At the MEAM (force field) level, 3C-SiC (F-43m) shows an energy relative to the Cm phase of -164.5 meV per atom. According to PET-OMAD-S (machine-learned potential), Ru5NiGe3Si3 (Imm2) (+2.4% uniaxial strain along [010], other dimensions held) has an E_strained − E_unstrained of 7.086 meV per atom and a uniaxial tensile stress (negative in compression) of 7.129 GPa. According to HSE06 hybrid DFT, cubic calcium titanate has a calculated minimum direct band gap of 3.830 eV. Experiment gives CaTiO3 (orthorhombic perovskite, Pnma) a smallest direct gap of 3.5 eV (Gamma-Gamma, approximate). According to HSE06 hybrid DFT, HfSSe (P3m1, No. 156) (strained +3% in shear between [1-100] and [11-20]) has a calculated minimum direct band gap of 2.178 eV.